Computed values

| compound | case | theory | remark | on-site IFC of F (softest axis) [eV/Å²] | F self-force constant in the principal direction of intermediate stiffness [eV/Å²] | F self-force constant along the stiffest principal axis [eV/Å²] |
|---|---|---|---|---|---|---|
| cubic BP | F_P defect, -1 charge state, spin 1/2, F relaxed off-center | DFT-HSE06 | from a small supercell, whose images affect the defect strongly | 3.5 | 3.6 | 28.4 |